Simulation summary

Calculations on Au at the Σ5 (310)/[001] symmetric tilt GB in body-centred cubic Mo (substitutional at the most compressed Mo site, one solute per 0.78 nm²) with r2SCAN (remark: this method missed its lab check) yield a segregation energy from a substitutional site in bulk Mo (negative if bound) of -0.02 eV.
With r2SCAN, we obtain for an O atom (bonded to 2 Ga and 1 Zn; 3.46 Å from the defect) at an O vacancy (charge 0; the missing O was bonded to 1 Ga and 2 Zn; nearest metals Ga at 1.5 Å, Zn at 1.6 Å, Zn at 2.5 Å, Ga at 3.2 Å and Ga at 3.5 Å) in amorphous Ga-Zn mixed oxide with a molar Ga-to-Zn ratio of 5:1 (remark: such values missed their lab check; a learned potential made the glass) a quadrupole coupling C_Q of ¹⁷O of 4.91 MHz and a field-gradient asymmetry η of 0.23.
With DD-PBE0 on HSE06 geometries, we obtain for a vanadium-on-indium substitution in bixbyite diindium trioxide (Ia-3) (charge +1, spin 1/2, on the In site with 6 O at a mean 2.19 Å, about C2 symmetry, nucleus: In with 6 O at 2.17 to 2.27 Å, 3.78 Å from the atom with the most spin, mean of 2 alike) a quadrupole coupling eQVzz/h of ¹¹⁵In of 161 MHz and a net spin on the atom (in its Voronoi cell) of 0.001 electrons.
Calculations on interstitial H in amorphous In-Si-Zn oxide (In:Si:Zn = 3:1:2) (mean over sites) with HSE06 (relaxed in HSE06) (remark: a learned potential made the glass; not checked against measurements; leaves out levels buried in the valence band, so may be too shallow; some of its traps are shallow in r2SCAN, and may ionise in a larger cell) yield a filled Kohn-Sham defect level relative to the conduction band minimum (charge -1, as a hydroxyl beside two trapped electrons) of -1.07 eV.
With RPBE, we obtain for bismuth diffusion along the Σ11 (113)[1-10] symmetric tilt grain boundary in face-centered cubic copper (remark: the same calculation in r2SCAN missed its lab check) a segregation energy from its most stable site in bulk Cu (negative if bound) of -0.50 eV.
With PBEsol, we obtain for the band of the O-H stretch of weakly hydrogen-bonded OH bonded to Si (the higher in wavenumber of 2 such; 3 modes per cell) at the reacting site before the step O-H* + Si(nPr)(OMe)3 → O-Si(nPr)(OMe)2* + MeOH on hydroxylated α-cristobalite SiO2(101) (single silanols, 4.9 OH/nm²) (cell area 1.6 nm²) (remark: not checked against measurements) an infrared intensity (per cell, field normal to the surface) of 3.7 km/mol.
Calculations on the boron–fluorine complex (B_Ge–F_i) in zinc-blende SiGe (an ordered alloy, charge -1, spin 1/2, about Cs symmetry, nucleus: Si with 4 Ge at 2.39 to 2.40 Å, 5.51 Å from the atom with the most spin) with PBEsol on HSE06 geometries (remark: this charge is never the stable one; probably depends on the cell's size) yield a net spin on the atom (in its Voronoi cell) of 0.029 electrons.
Calculations on an O atom (bonded to 2 Ga and 2 Zn; to 1 Ga and 2 Zn without the defect; 2.74 Å from the defect) at interstitial H (charge -1; as a hydroxyl; nearest metals Ga at 2.4 Å, Zn at 2.5 Å, Zn at 2.5 Å, Ga at 2.8 Å and Ga at 3.0 Å) in amorphous Ga-Zn mixed oxide with a molar Ga-to-Zn ratio of 1:1 with HSE06 on r²SCAN geometries (remark: such values missed their lab check; a learned potential made the glass; metals trap two of the electrons) yield a quadrupole coupling C_Q of ¹⁷O of -3.19 MHz.
Calculations on NH2NH coadsorbed with EtCp on Rh(111) (EtCp preadsorbed at 1.9 nm⁻²) (surface cell area 1.57 nm²) with rev-vdW-DF2 yield a shortest bond from adsorbate N to surface Rh of 2.08 Å, a N-H bond length within the adsorbate of 1.03 Å and a N-N bond length within the adsorbate of 1.45 Å.
With RPBE on r²SCAN geometries, we obtain for rhenium hopping between interstitial positions in Ti2AlN (P6_3/mmc) (remark: not checked against measurements) a migration barrier (within the (001) plane) of 0.69 eV and a solution energy at the highest saddle (against bulk Re) of 3.38 eV.
With r2SCAN, we obtain for the phosphorus–phosphorus complex (P_N–P_N) in gallium mononitride (GaN) (charge 0, Cs symmetry, local vibrational mode: the 2nd highest of 4, in a phonon gap) a share of the mode's kinetic energy (on the defect's P) of 0.52, a share of the mode's kinetic energy (on a nearby P) of 0.23, a share of the mode's kinetic energy (on a Ga 2.19 Å from the defect's P) of 0.12, a share of the mode's kinetic energy (on a Ga 2.21 Å from the defect's P) of 0.05, a share of the mode's kinetic energy (on a nearby Ga) of 0.04 and an angle of the motion from the c axis (for the defect's P) of 44 degrees.
Calculations on interstitial Al in α-Al2O3 (R-3c) (net spin 1 μB at charge +2 and 0 μB at charge +1) with HISS (remark: one charge is never the lowest (negative U); such barriers missed their lab check, and real ones can be far lower) yield a Marcus capture barrier (electron capture at charge +2) of 0.03 eV.
With r2SCAN, we obtain for the lanthanum–vacancy complex (La_Ca–V_Ca) in cubic calcium difluoride (charge -1, atom: Ca with 8 F at 2.25 to 2.41 Å, 3.8 Å from the defect) a Bader charge of Ca (ground state) of 1.69 e and a change in the Bader charge of Ca (from the perfect crystal) of 0.00 e.
With LAK with a full core hole on r²SCAN geometries, we obtain for an O atom (neighbours Ga at 1.93 Å (which has 5 O), In at 2.07 Å (6 O), In at 2.19 Å (6 O)) in amorphous oxide with a metal composition of In:Ga:Zn = 3:1:1 (quenched structure 7, no defects, broadening of 1 eV, energy axis shifted so the ZnO peak matches experiment) (remark: such values missed their lab check; a learned potential made the glass) an onset of the O K-edge absorption (where the cross-section reaches 0.25 Mb) of 531.65 eV, a centroid of the O K-edge absorption (over 528 to 548 eV) of 538.56 eV, a peak energy of the O K-edge absorption (1st of 4 peaks) of 534.3 eV, a peak energy of the O K-edge absorption (2nd of 4 peaks) of 537.1 eV, a peak energy of the O K-edge absorption (3rd of 4 peaks) of 540.2 eV and a peak energy of the O K-edge absorption (4th of 4 peaks) of 542.9 eV.
With DD-r²SCAN, we obtain for Sb on Y's site in cubic Y2O3 (Ia-3) (on the Y site with 6 O neighbours at a mean 2.28 Å, net spin 1 μB at charge -1 and 0 μB at charge -2) (remark: one charge is never the lowest (negative U); such values missed their lab check) an emission width at 0 K (electron capture at charge -1) of 0.50 eV.
With transition-state theory on HSE06-D3(BJ)//r²SCAN+rVV10, we obtain for the reaction H* + H* → H2(g) (recombinative desorption) at two bonded surface atoms (In-H and N-H) on otherwise clean InN(11-20) surface (1.40 nm² surface cell) (remark: r2SCAN+rVV10 missed its lab check on barriers) a log10 of the rate constant of crossing the barrier in s⁻¹ (400 °C) of -2.4, a log10 of the rate constant of crossing the barrier in s⁻¹ (550 °C) of 0.4 and a log10 of the rate constant of crossing the barrier in s⁻¹ (700 °C) of 2.4.
Calculations on the lanthanum–silicon complex (La_Hf–Si_Hf) in ferroelectric orthorhombic hafnium(IV) oxide (spin-1/2 center with charge 0 and roughly C1 symmetry) with DD-PBE0 on HSE06 geometries (remark: a lower, rearranged state exists; the electron may be partly the host's own) yield a net spin on all the Hf atoms of -0.02 electrons, a net spin on all the La atoms of 0.01 electrons, a net spin on all the O atoms of 1.01 electrons and a net spin on all the Si atoms of 0.00 electrons.
With PW6B95-D3(BJ)//ωB97X-D3(BJ), we obtain for the gas-phase MoO2Br2···Ga(CH3)3 adduct formed prior to ligand exchange to MoO2(CH3)Br and Ga(CH3)2Br (spin multiplicity 1) (remark: not checked against measurements) an enthalpy at 298 K relative to the separated reactants of -27.4 kJ/mol.
With PW6B95-D3(BJ)//ωB97X-D3(BJ), we obtain for an intermediate complex in the ligand exchange ReCl5 + Al(CH3)3 → Re(CH3)Cl4 + Al(CH3)2Cl in the gas phase (triplet PES, product bonds already made and reactant bonds still in place) (remark: not checked against measurements; strong spin-orbit coupling is left out) an enthalpy at 298 K relative to the separated reactants of -101.7 kJ/mol.
Calculations on the reaction CO2* → CO* + O* on Si-terminated Mo3Si(110) precovered with 3.0 CO per nm² (surface cell area 1.35 nm²) with optB88-vdW//rev-vdW-DF2 (remark: not checked against measurements) yield a reaction energy (each species adsorbed separately) of -1.16 eV.
Calculations on an extra Ir atom in amorphous Y2Si2O7 (charge -1, Fermi level at mid-gap, mean over cells' lowest sites) with DD-PBE0 on r²SCAN geometries (remark: not checked against measurements; a learned potential made the glass; the glass settled further in some cells) yield a solution energy (against a free Ir atom) of -1.32 eV.
Calculations on the (111) face of gallium sesquioxide (Ga2O3) (C2/m) (β-gallia-type structure, axes b < c < a, β = 104°, 17.9 Å slab, relaxed in the 1×1 cell, cut between atomic planes 1.16 Å apart, with O outermost on both sides, on one of the slab's two faces, for the O atom 0.16 Å below the outermost atom) with r2SCAN (remark: a lower structure may be missing) yield an outward displacement from the bulk site of 0.01 Å, a lateral displacement from the bulk site of 0.31 Å, a Bader charge of -1.22 e and a shortest O-Ga distance of 1.814 Å.
Calculations on the gas-phase dissociative ionization e⁻ + GaPhCl2 → GaCl2⁺ + Ph + 2 e⁻ with CCSD(T)//ωB97X-D3(BJ) (remark: not checked against measurements) yield a thermochemical threshold energy at 0 K of 11.91 eV.
With HSE06, we obtain for the carbon–magnesium complex (C_B–Mg_B) in hexagonal boron nitride (q = -1, S = 1/2, approximately C1 symmetry, experimental lattice) (remark: this charge is never the stable one) a net spin on all the B atoms of 0.42 electrons, a net spin on all the C atoms of 0.46 electrons, a net spin on all the Mg atoms of 0.02 electrons and a net spin on all the N atoms of 0.11 electrons.
Calculations on a wurtzite-phase Al0.67Sc0.33N(0001) layer between two platinum (111) contacts held at the same potential (8 cation planes, ordered alloy with zigzag minority-cation chains, fcc Pt in-plane strained to the film, abrupt interfaces and one domain, metal atoms of the top electrode's first plane replaced by Al, polarization pointing out of the film at the top interface) with r²SCAN+rVV10 (remark: not checked against measurements; an electrode reconstructed) yield an out-of-plane zero-field polarization of the structure in the film's middle (counted from the layered hexagonal structure) of 103.9 μC/cm², an electric displacement field in the film's middle of 102.7 μC/cm² and an out-of-plane strain in the film's middle (relative to the bulk at the same in-plane lattice) of -0.2 %.
Calculations on Ru on Zn's site in MgZnO2 (Pmc21) (an ordered alloy) with HSE06 yield a zero phonon line (hole capture at charge +1) of 1.95 eV, a relaxation energy (hole capture at charge +1) of 1.26 eV, a mean phonon energy (hole capture at charge +1) of 68 meV, a lower bound on the Huang Rhys factor (hole capture at charge +1) of 18.7 and a classical barrier to nonradiative capture (hole capture at charge +1) of 0.09 eV.
With r²SCAN+rVV10, we obtain for an α-In2Se3-type monolayer of AlGaSe2Te (Se-Al-Te-Ga-Se from the bottom) (the polar form is the one with its fourfold metal below, lowest form kept from a search in a 1×1 cell, on the polar form's lattice, space group P3m1) (remark: not checked against measurements; rough, as the gap is nearly or fully closed; the polar form is unstable; only roughly relaxed, and may have returned to the polar or another known form) a magnitude of the electrostatic potential step across it of 1.38 V and a thickness between its outer atomic planes of 6.55 Å.
Calculations on a mercury-on-titanium substitution (Hg_Ti) in rutile (titanium(IV) oxide) (total magnetization (μB): 1 for q = -1, 0 for q = -2) with HISS (remark: one charge is never the lowest (negative U); depends on the cell's size; the host also self-traps holes; such barriers missed their lab check, and real ones can be far lower) yield a Marcus capture barrier (hole capture at charge -2) of 0.00 eV.
With HSE06 ΔSCF on r²SCAN+rVV10 geometries, we obtain for a Cl atom (in Cl3Zr; bonded to Zr; accepting an H bond from O; one of 3 alike) of the adsorbed product of the step O-H* + ZrCl4 → O-ZrCl3* + HCl on hydroxylated w-ZnO(10-10), 3.0 OH_t + 3.0 OH_b + 3.0 H2O per nm² (θ = 0.75 nm⁻²) (remark: not checked against measurements; the product may have lower forms) a core-level Cl 2p3/2 binding-energy shift (relative to Cl bonded to Zr in gaseous ZrCl4) of -2.93 eV.
With LDA on r²SCAN+rVV10 geometries, we obtain for a shorted capacitor of polar (Pca21) Hf0.5Zr0.5O2 (001) between Pt(111) electrodes (8 cation planes thick, ordered alloy, fcc Pt strained to fit the film, abrupt single-domain model, polarization counted from cubic fluorite) (remark: the same calculation in HSE06 missed its lab check; the electrode is strained by up to 5.7%; an electrode reconstructed) a hole barrier (interface that the polarization points toward) of 1.28 eV.
Calculations on an O atom (bonded to 3 In and 1 Ga; 3.17 Å from the defect) at interstitial H (charge -1; as H on metal; nearest metals In at 1.9 Å, In at 2.3 Å, Ga at 3.0 Å, Ga at 3.1 Å and In at 3.2 Å) in amorphous In-Ga oxide (In:Ga = 2:1) with HSE06 on r²SCAN geometries (remark: such values missed their lab check; a learned potential made the glass; usually not the lowest form at this charge) yield a quadrupole coupling C_Q of ¹⁷O of -2.79 MHz.
With DD-r²SCAN, we obtain for P on In's site next to P on In's site in zinc-blende InP (F-43m) (in its lowest form at each charge) a lowest principal value of the elastic dipole (positive if it expands the crystal) (charge -2, Fermi level at the valence band top) of -10.9 eV, a middle principal value of the elastic dipole (positive if it expands the crystal) (charge -2, Fermi level at the valence band top) of -6.7 eV and a highest principal value of the elastic dipole (positive if it expands the crystal) (charge -2, Fermi level at the valence band top) of 2.9 eV.